{"formula": "hydroxylated monoclinic ZrO2(-111), with 4.5 bridging OH per nm²", "case": "surface Zr atom (bonded to 6 O, and to N of the adsorbate; 1.5 Å below the adsorbate-free surface's top heavy atom) beside intact adsorbed trisilylamine, coverage 0.75 per nm²", "xc": "HSE06 ΔSCF on r²SCAN+rVV10 geometries", "remark": "its lab check passed, but had no case like this; its calibration, in a metal, may not carry over; less sure for a transition metal in a compound", "Zr 3d5/2 binding energy (referenced to the vacuum level of the adsorbate-free surface, calibrated to one measured line) [eV]": 186.11}